Computed values

## HfZr2STe5 in Cm, sheet, number of layers: 1
r2SCAN+D3(BJ) results
E_vac − E_F: 4.9 eV

## Nb2IrPd, (110) film, about 8 Å thick, with Ti for the outermost Nb
PBEsol results
D(E) averaged from about 0.2 eV below to about 0.2 eV above E_F: 0.806 states/eV per atom